First-principles data

Formula, Case, Method, Shortest bond length Hf-O [Å], Longest bond length Hf-O [Å], Bond length Hf-As (to the adsorbate) [Å]
surface-hydroxylated m-HfO2(001) (7.6 OH_br/nm²), "surface Hf atom (bonded to 6 O, and to As of the adsorbate; 1.1 Å below the adsorbate-free surface's top heavy atom) beside intact adsorbed AsH3, at a coverage of 0.95/nm²", r2SCAN+rVV10, 1.98, 2.23, 3.06